EAM (force field) run on CoPt₃Ni₃ in #160 finished: V/N = 12.6 Å^3/atom
DFT (r2SCAN) run on MoPd₃ in #139, Mo_Pd× defect (site 2 of 2), 36-atom cell finished: density of states within about 0.4 eV of the Fermi energy = 0.788 states/eV per atom
PET-OMAD-S (machine-learned potential) run on Sr₂Ca₆IrPd in #225, Ir_Ca× defect, 40-atom cell, from the pure elements finished: energy of formation = 0.32 eV
hybrid DFT (HSE06) run on CaBiO₂Cl in #11, (001) facet, 14.9 Å film finished: E_vac − E_VBM = 5.54 eV
DFT (PBEsol) run on BaScZn₂ in #123 (remark: without LO-TO splitting) finished: top zone-centre optical mode = 191 cm^-1
DFT-LDA run on ordered Cd₀.₄Zn₀.₆S₀.₄Se₀.₆ in #44 (remark: doubtful: it includes the strain energy of another functional's geometry) finished: E_f = -0.67 eV atom⁻¹
PET-OMat-S (machine-learned potential) run on SrNi₂Si in #59, (100) facet, 7.9 Å film finished: surface energy σ = 1.19 J/m²
DFT (r2SCAN) run on hafnium diantimonide in #140 finished: density of states within about 0.4 eV of the Fermi energy = 0.282 states/eV per atom
PET-OMat-S (machine-learned potential) run on Cd2ZnSSe2 in Pm, neutral Zn interstitial, 48-atom cell, from the pure elements finished: energy of formation = 1.81 eV
DFT-LDA run on BaCaSb in #129, (001) facet, 17.6 Å film finished: workfunction = 0.59 eV
DFT (PBEsol) run on KTaO3 in Pm-3m, Al substituting for Ta, 1 in 8 (remark: doubtful) finished: substitution energy E_sub = 5.26 eV
hybrid DFT (HSE06) run on Cd₃Se₂Te in #43, (010) facet, 19.8 Å film finished: calculated energy band gap = 1.75 eV